HoN2Y in P4/mmm by PET-OMat-S (machine-learned potential) -> mixing energy relative to HoN and YN in the Fm-3m structure 0.508 meV/atom